compound  symmetry  case  method  n(589 nm) with excitonic effects
AlBN2  P3m1  +1% biaxial strain in the (0001) plane  HSE06+BSE  2.275
KYO2  P63/mmc, no. 194  -  HSE06+BSE  1.976
Sr2IBr3  P-4m2  on the lattice of Ba2IBr3  HSE06+BSE  2.013